formula; symmetry; case; method; remark; result
Ti4NO; I41md; -; PBEsol; doubtful: the cell is unstable against strain in DFT; "c11 401.1 GPa; c12 111.9 GPa; c13 110.4 GPa; c33 424.1 GPa; c44 151.7 GPa"
LiCuSe; P63/mmc; -; SevenNet-l3i5 (machine-learned potential); -; "c11 112.7 GPa; c12 112.3 GPa; c13 18.08 GPa; c33 39.33 GPa; c44 6.08 GPa"
VCo2Ge; Fm-3m; -; HSE06; doubtful: a label or description may not fit the structure that was computed; "c11 217.5 GPa; c12 234.3 GPa"
In2CaGe; Fm-3m; -; PET-OMAD-S (machine-learned potential); doubtful: the cell is unstable against strain in DFT; "c11 29.97 GPa; c12 52.06 GPa; c44 9.96 GPa"
Mg3Pd4Pb2; P-3m1; -; MACE-MPA-0 (machine-learned potential); -; "c11 112.4 GPa; c12 64.91 GPa; c13 46.90 GPa; c33 115.9 GPa; c44 12.67 GPa"
NiCu; Pm-3m; -; CHGNet 0.3.0 (machine-learned potential); doubtful: the cell is unstable against strain in DFT; "c11 153.1 GPa; c12 188.1 GPa; c44 96.02 GPa"
CaHfN2O8; P-3; -; MACE-MPA-0 (machine-learned potential); -; "c11 88.26 GPa; c12 57.26 GPa; c13 47.26 GPa; c33 102.0 GPa; c44 2.51 GPa"
TiTlBr6; R-3; -; SevenNet-l3i5 (machine-learned potential); -; "c11 3.17 GPa; c12 1.65 GPa; c13 2.11 GPa; c33 6.26 GPa; c44 0.56 GPa"
Au6Cd; R-3; -; PET-MAD-S 1.6 (machine-learned potential); -; "c11 133.9 GPa; c12 87.98 GPa; c13 72.38 GPa; c33 154.6 GPa; c44 7.17 GPa"
AgCu2Al3; P-3m1; -; MACE-MPA-0 (machine-learned potential); -; "c11 112.2 GPa; c12 96.69 GPa; c13 67.34 GPa; c33 123.3 GPa; c44 -9.29 GPa"
CaGeAs2; I-42d; at 0.5 GPa; PET-OMAD-S (machine-learned potential); -; "c11 116.7 GPa; c12 46.53 GPa; c13 33.11 GPa; c33 35.45 GPa; c44 10.21 GPa"
AgAu2CuIn2; P3m1; -; PET-OMat-S (machine-learned potential); -; "c11 98.34 GPa; c12 96.03 GPa; c13 62.86 GPa; c33 134.2 GPa; c44 2.80 GPa"